Simulation summary

Task: estimate the HSE06 result for CoTe5 (P2/m) (at 2 GPa).
Answer: calculated band gap Eg 0.0 eV